First-principles data

At the rev-vdW-DF2 level, inward P diffusion at Pd(100) (1.6 P atoms/nm², from its most stable site up to 2.15 Å deep to that 2.15 to 4.3 Å deep) (remark: not checked against measurements; a host atom moved far off its site; metastable, as a structure with a displaced host atom lies lower; the saddle leads to a state with a displaced host atom) shows a rate prefactor (300 °C) of 5.6e+12 s⁻¹.